First-principles data

When a Bi-on-Zr substitution (Bi_Zr) in ordered Hf0.5Zr0.5O2 [No. 2] (ordered alloy) is calculated with r²SCAN with HSE06 band edges (remark: spin-orbit coupling matters here, and is left out; the host's gap may be too narrow; this method missed its lab check), the transition level (-/+) above Ev is 1.94 eV and the transition level (-/+) below Ec is 3.44 eV.
We ran DD-RSH-CAM on a Ca-on-Sn substitution (Ca_Sn) in inverse spinel zinc orthostannate [No. 91] (remark: a charge may not be stable; the host's gap may be too wide) and found that its donor level (0/+) above Ev is 2.40 eV, its donor level (0/+) below Ec is 2.37 eV, its acceptor level (-/0) above Ev is 2.52 eV, its acceptor level (-/0) below Ec is 2.26 eV, its double acceptor level (2-/-) above Ev is 2.58 eV and its double acceptor level (2-/-) below Ec is 2.20 eV.
We ran r2SCAN on the Ge vacancy (V_Ge) in zinc blende Si0.5Ge0.5 [No. 216] (ordered compound, not a random alloy, M_tot(q = -1) = 1 μB, M_tot(q = -2) = 2 μB) (remark: the same atoms are lower as another defect; the spin is unsure; this method missed its lab check) and found that its double acceptor level (2-/-) above Ev is 0.61 eV and its double acceptor level (2-/-) below Ec is 0.16 eV.
When interstitial Au in α-Al2O3 [R-3c] (net spin 0 μB at charge +5 and 1 μB at charge +4) is calculated with DD-r²SCAN (remark: the same atoms are lower as another defect; one charge is never the lowest (negative U); an unsure charge correction), the transition level (4+/5+) above Ev is 1.06 eV and the transition level (4+/5+) below Ec is 9.09 eV.
When a Co interstitial (Co_i) in wurtzite beryllium oxide is calculated with HSE06 (remark: a lower state may be missing; the guest may have taken a host atom's site; less sure for a partly filled d or f shell; the host's gap may be too narrow; this method missed its lab check), the triple donor level (2+/3+) above Ev is 1.12 eV, the triple donor level (2+/3+) below Ec is 8.44 eV, the double donor level (+/2+) above Ev is 3.43 eV and the double donor level (+/2+) below Ec is 6.14 eV.
When interstitial Co in amorphous Si2N2O (cell average, taking the minimum-energy configuration from each cell) is calculated with DD-PBE0 on r²SCAN geometries (remark: not checked against measurements; a learned potential made the glass; the guest binds to a flaw of the glass in some cells; this method may prefer other sites), the donor level (0/+) above Ev is 2.99 eV and the acceptor level (-/0) above Ev is 4.19 eV.
When interstitial C in 4H-SiC [P63mc] (in its lowest form at each charge) is calculated with HSE06 (remark: not checked against measurements), the double donor level (+/2+) above Ev is 0.95 eV, the shift per unit pressure of the (+2/+1) defect level measured from the valence band edge, ET − EV is 4 meV/GPa and the pressure coefficient of EC − ε(+2/+1) is -2 meV/GPa.
We ran HSE06 + a hydrogenic model with r²SCAN's band mass on Al on Zn's site in ZnInGaO4 [R3m] (remark: the host's gap may be too narrow; this method missed its lab check) and found that its donor level (0/+) above Ev is 3.01 eV and its donor level (0/+) below Ec is 0.03 eV.
When Al_Sn in free-standing monolayer 1T-SnS2 is calculated with HSE06 (remark: such values missed their lab check), the transition level (-/+) above Ev is 1.05 eV, the transition level (-/+) below Ec is 1.48 eV and the vacuum-referenced (+1/-1) charge transition level is -6.40 eV.
When interstitial Ni in B4C [Cm] is calculated with DD-RSH-CAM (remark: a lower state may be missing; less sure for a partly filled d or f shell; this method missed its lab check), the double donor level (+/2+) above Ev is 0.77 eV, the double donor level (+/2+) below Ec is 3.25 eV, the donor level (0/+) above Ev is 2.10 eV, the donor level (0/+) below Ec is 1.92 eV, the transition level (3-/0) above Ev is 3.70 eV and the transition level (3-/0) below Ec is 0.32 eV.
When a single N atom adsorbed on a suspended 2H-MoTe2 monolayer is calculated with rev-vdW-DF2 (remark: the same atoms are lower as another defect; such values missed their lab check), the double donor level (+/2+) above Ev is -0.29 eV, the double donor level (+/2+) below Ec is 1.39 eV, the vacuum-referenced (+2/+1) charge transition level is -5.37 eV, the donor level (0/+) above Ev is 0.13 eV, the donor level (0/+) below Ec is 0.98 eV and the vacuum-referenced (+1/0) charge transition level is -4.95 eV.
We ran r2SCAN on a Ta-on-Zr substitution (Ta_Zr) in monoclinic zirconia [No. 14] (lowest-energy structure taken separately for each charge) (remark: not checked against measurements) and found that its donor level (0/+) above Ev is 3.88 eV, its shift per unit pressure of the (+1/0) defect level measured from the valence band edge, ET − EV is 16 meV/GPa and its pressure coefficient of EC − ε(+1/0) is -16 meV/GPa.
We ran HSE06 on Sb on N's site in wurtzite GaN [P63mc] (net spin 1 μB at charge +3 and 2 μB at charge +2) (remark: the spin is unsure) and found that its triple donor level (2+/3+) above Ev is 0.20 eV and its triple donor level (2+/3+) below Ec is 3.01 eV.
We ran r2SCAN on an As-on-N substitution (As_N) in beta-silicon nitride (N site with 3 Si ligands, mean bond length 1.74 Å, net spin moment 0 μB when the charge is -2 and 1 μB when it is -3) (remark: it has rearranged away from the named sites; one charge is never the lowest (negative U); this method missed its lab check) and found that its triple acceptor level (3-/2-) above Ev is 4.50 eV and its triple acceptor level (3-/2-) below Ec is 0.49 eV.
We ran DD-r²SCAN on the H-H pair (H_i–H_i) in monoclinic hafnium oxide (lowest-energy structure taken separately for each charge) (remark: the pair may not be bound; not checked against measurements) and found that its transition level (0/2+) above Ev is 3.89 eV, its shift per unit pressure of the (+2/0) defect level measured from the valence band edge, ET − EV is 13 meV/GPa and its pressure coefficient of EC − ε(+2/0) is -5 meV/GPa.
When a Cu-on-Ga substitution (Cu_Ga) in monoclinic gallium oxide (lowest-energy structure taken separately for each charge) is calculated with r2SCAN (remark: not checked against measurements), the acceptor level (-/0) above Ev is 1.80 eV, the shift per unit pressure of the (0/-1) defect level measured from the valence band edge, ET − EV is 23 meV/GPa and the pressure coefficient of EC − ε(0/-1) is 22 meV/GPa.
We ran DD-RSH-CAM on a Ru interstitial (Ru_i) in silicon (remark: a lower state may be missing; less sure for a partly filled d or f shell; a charge may not be stable; this method missed its lab check) and found that its donor level (0/+) above Ev is 0.06 eV and its donor level (0/+) below Ec is 1.02 eV. When Si (Fd-3m) is measured, the defect level above the valence band is 0.26 eV (single crystal, for Ru, donor, interstitial, DLTS) and the defect level above the valence band is 0.26 eV (for Ru, donor, probably interstitial, activation energy).
We ran HSE06 on Hf_Zr in free-standing monolayer 1T-ZrSe2 (remark: the defect holds the carrier little better than the perfect sheet does; such values missed their lab check) and found that its transition level (0/2+) above Ev is -0.47 eV, its transition level (0/2+) below Ec is 1.68 eV and its vacuum-referenced (+2/0) charge transition level is -6.65 eV.
When a single Pd atom adsorbed on a suspended 2H-MoS2 monolayer is calculated with dielectric-dependent range-separated hybrid r²SCAN (remark: such values missed their lab check), the donor level (0/+) above Ev is 0.24 eV, the donor level (0/+) below Ec is 2.51 eV and the vacuum-referenced (+1/0) charge transition level is -6.42 eV.
We ran r²SCAN+rVV10 with spin–orbit coupling on W-for-S substitution in a suspended 2H Janus WSSe monolayer (remark: such values missed their lab check) and found that its acceptor level (-/0) above Ev is 1.31 eV, its acceptor level (-/0) below Ec is 0.27 eV and its vacuum-referenced (0/-1) charge transition level is -4.12 eV.
We ran dielectric-dependent range-separated hybrid r²SCAN on substrate-free 1L h-BN with one adsorbed Y atom (remark: the electrons may not be bound; such values missed their lab check) and found that its acceptor level (-/0) above Ev is 6.65 eV and its vacuum-referenced (0/-1) charge transition level is -1.19 eV.
When Nb substituting for W in an isolated 2H-WS2 monolayer biaxially stretched by 4% is calculated with dielectric-dependent range-separated hybrid r²SCAN (remark: such values missed their lab check), the acceptor level (-/0) above Ev is 0.85 eV, the acceptor level (-/0) below Ec is 1.06 eV and the vacuum-referenced (0/-1) charge transition level is -5.32 eV.
We ran HSE06 on a F interstitial (F_i) in monoclinic arsenic triselenide [No. 14] (remark: a lower state may be missing; a charge may not be stable; the guest may have taken a host atom's site; this method missed its lab check) and found that its transition level (+/3+) above Ev is 0.06 eV and its transition level (+/3+) below Ec is 2.00 eV.
When an extra Bi atom in amorphous Si3N4 (mean over cells' lowest sites) is calculated with r²SCAN+rVV10 on r²SCAN geometries (remark: not checked against measurements; a learned potential made the glass; the guest binds to a flaw of the glass in some cells), the triple donor level (2+/3+) above Ev is 0.92 eV, the double donor level (+/2+) above Ev is 1.09 eV and the transition level (-/+) above Ev is 1.94 eV.
We ran r²SCAN+rVV10 on a single nickel atom adsorbed on a suspended GaS monolayer (remark: the same atoms are lower as another defect; an unsure charge correction; such values missed their lab check) and found that its double acceptor level (2-/-) above Ev is 3.25 eV, its double acceptor level (2-/-) below Ec is -0.44 eV and its vacuum-referenced (-1/-2) charge transition level is -3.24 eV.
We ran r2SCAN on interstitial H in C [Fd-3m] (net spin 1 μB at charge 0 and 0 μB at charge -1) (remark: this method missed its lab check) and found that its acceptor level (-/0) above Ev is 3.36 eV and its acceptor level (-/0) below Ec is 1.00 eV.
When a Mg-on-In substitution (Mg_In) in indium phosphide is calculated with DD-RSH-CAM + a hydrogenic model with r²SCAN's band mass (remark: this method missed its lab check), the acceptor level (-/0) above Ev is 0.04 eV and the acceptor level (-/0) below Ec is 1.41 eV. As measured, InP (F-43m) has a defect level above the valence band of 41 meV, or 0.041 eV (for Mg, acceptor) and a defect level above the valence band of 41 meV (for Mg, shallow acceptor).
When the O-vacancy pair (O_N–V_Al) in aluminum nitride (lowest-energy structure taken separately for each charge) is calculated with HSE06 (remark: not checked against measurements), the double acceptor level (2-/-) above Ev is 2.41 eV, the shift per unit pressure of the (-1/-2) defect level measured from the valence band edge, ET − EV is 5 meV/GPa and the pressure coefficient of EC − ε(-1/-2) is 38 meV/GPa.
When Bi substitutional at the In site of freestanding single-layer InSe is calculated with dielectric-dependent range-separated hybrid r²SCAN (remark: such values missed their lab check), the double donor level (+/2+) above Ev is 0.43 eV, the double donor level (+/2+) below Ec is 2.75 eV, the vacuum-referenced (+2/+1) charge transition level is -6.52 eV, the donor level (0/+) above Ev is 0.96 eV, the donor level (0/+) below Ec is 2.21 eV and the vacuum-referenced (+1/0) charge transition level is -5.98 eV.
When an Y-on-Si substitution (Y_Si) in α-quartz silica [No. 154] (total magnetic moment 1 μB for q = 0 and 0 μB for q = -1) is calculated with HISS (remark: it has rearranged away from the named sites; this method missed its lab check), the acceptor level (-/0) above Ev is 2.28 eV and the acceptor level (-/0) below Ec is 6.69 eV.
When an interstitial tungsten atom inside an isolated WSe2 monolayer (2H polytype) with both in-plane lattice constants expanded by 4% is calculated with HSE06 (remark: the same atoms are lower as another defect; such values missed their lab check), the acceptor level (-/0) above Ev is 1.50 eV, the acceptor level (-/0) below Ec is -0.02 eV and the vacuum-referenced (0/-1) charge transition level is -4.09 eV.
When the H-H pair (H_i–H_i) in hexagonal germanium dioxide (lowest-energy structure taken separately for each charge) is calculated with DD-r²SCAN (remark: the pair may not be bound; not checked against measurements), the transition level (0/2+) above Ev is 4.74 eV, the shift per unit pressure of the (+2/0) defect level measured from the valence band edge, ET − EV is 61 meV/GPa and the pressure coefficient of EC − ε(+2/0) is -14 meV/GPa.